DFT results

compound; system; functional; electron mobility at 300 K (mean over directions) [cm²/(V s)]; hole mobility at 300 K (mean over directions) [cm²/(V s)]; experimental value
sphalerite (zinc monosulfide); at 2.5 GPa; PBEsol on HSE06 bands with spin–orbit coupling; 478.8; 54.54; "ZnS (cubic, -43m, F-43m): electron mobility 165 cm²/(V s) (300 K, undoped); ZnS (cubic, F-43m) at ambient pressure: hole mobility 0.001 m²/(V s) (298 K)"